First-principles data

DFT-r2SCAN gives Cr3Sc2Si4 (No. 62) a magnetic moment of 0.0 μB per atom. r2SCAN+U predicts that VFePb2O6 (No. 38) has a magnetic moment of 0.0 μB per atom.